Calculated properties

According to BEEF-vdW, a slab cut parallel to the (100) plane of Mn₂Pt₅Zn (t_film ≈ 8 Å, surface ∥ parent {110}_cubic) has a calculated bandgap energy of 0.00 eV. At the PBEsol level, the (10-11) surface of Fe₆HfSn₆ (space group No. 191) (12.2 Å thick layer) (remark: not the ground state) shows a work function φ of 4.44 eV. At the r²SCAN level, In₅Nb₂ (space group No. 127) shows a lattice constant a of 10.09 Å, a c-axis lattice parameter of 2.978 Å, a crystal density of 8.329 g/cm3, a nearest-neighbor distance averaged over all atoms of 2.973 Å and a separation of the closest pair of atoms of 2.965 Å. At the r²SCAN level, Co₄PdSe₈ (space group No. 119) shows a density of states N(E) averaged over approximately E_F ± 0.4 eV of 0.510 states/eV per atom. At the PBEsol level, a Ru-on-Zn substitution in chalcopyrite P₂SiZn (6.25% Ru substitution) shows a total magnetization of the cell of 2 μB and a largest local spin magnetic moment μ_spin of 0.650 μB. At the rVV10 level, a two-dimensional structure of AsSe₂ (space group No. 12) (3-layer-thick film) shows a calculated bandgap energy of 0.55 eV. At the HSE06 level, a Se-on-S substitution (next to 6 Y) in S₃SrY₂ (space group No. 164) (substituted fraction x = 1/12) shows a substitutional energy of 0.53 eV. According to MACE-MPA-0 (machine-learned potential), a Ga-on-Pt substitution (next to 3 Pt and 3 Te) in Pt₂Te₃ (space group No. 12) (substituted fraction x = 1/12) has a substitutional energy of 0.63 eV.